First-principles data

[WC] Ni3OsAl4 in Im-3m (remark: doubtful: it includes the strain energy of another functional's geometry): OsAl–NiAl mixing energy (Pm-3m endmembers as reference) = -12.51 meV atom⁻¹